First-principles data

CdPd$_5$Au$_3$In$_3$Sn$_3$ [Cm], close dopant pair | r2SCAN | shortest Cd···Cd pair distance d$_{min}$: 2.964 Å